thorium monoselenide in Pm3̄m, element: Th; PBEsol, harmonic; single-axis r.m.s. vibration amplitude of thorium at 298 K calculated with the PBEsol functional: 0.065 angstrom